Q: What does ωB97X-D3(BJ) give for gaseous Fe(CO)4(PF3) (name: tetracarbonyl(trifluorophosphine)iron)?
A: The largest carbon–iron–phosphorus bond angle is 120 degrees.